Simulation summary

amorphous MoO3 with 4.1 OH per nm² (a model of molybdenum's native oxide) versus amorphous Si3N4 with 4.3 NH2 and 4.3 NH per nm², initial uptake of tris(acetylacetonato)ruthenium with no inhibitor, P$_{prec}$ = 10 Pa; transition-state theory on rev-vdW-DF2//r2SCAN+rVV10 (no better than guessing on published processes) (remark: this method missed its lab check on sticking probabilities; first steps on ideal surfaces, not a film's selectivity; one patch of a glass that a learned potential made; the limits are for a further step that takes 1 s or no time; the slab has a lower form; this approach missed its lab check on selectivity; uptake on oxidised Mo is rough); lower-bound estimate of the decadic logarithm of the uptake-rate ratio of oxidised Mo to Si$_3$N$_4$ at 150 °C: 12.3; upper end of the estimated range of log10 of the oxidized Mo to Si$_3$N$_4$ uptake rate ratio at 150 °C: 16.0